Simulation summary

Formula  Space group  Functional  Remark  net magnetic moment μ [μ_B/atom]
ErOBr  #166  r²SCAN+rVV10  4f moments left out  0.00
Sc2AsSe  #194  r2SCAN  -  0.00
Cr2IrB2  P4/mbm  PBEsol  -  0.00
LaYON  R3m  r²SCAN+rVV10  -  0.00